Computed values

Formula; Symmetry; Case; Theory; Remark; Result
cerussite (PbCO3); Pnma; (010) surface, 10.3 Å film; DFT (PBEsol); -; "average nearest-neighbor distance 1.527 angstrom; film thickness (nucleus to nucleus) 9.797 angstrom; closest atom–atom distance 1.249 angstrom"
rhombohedral IrRu(11-20) surface; #166; 4.1 Å thin film; DFT (PBEsol); -; D(E) averaged from about 0.2 eV below to about 0.2 eV above EF 1.187 states/eV per atom
rock-salt HfN; #225; neutral vacant nitrogen site (VN), 32-atom host supercell; DFT (PBE); -; D(E) averaged from about 0.4 eV below to about 0.4 eV above EF 0.328 states/eV per atom
MnP-type NiSi(100) surface; -; 12.7 Å thin film; PW91; doubtful: it includes the strain energy of another functional's geometry; E_surf 2.0 J m⁻²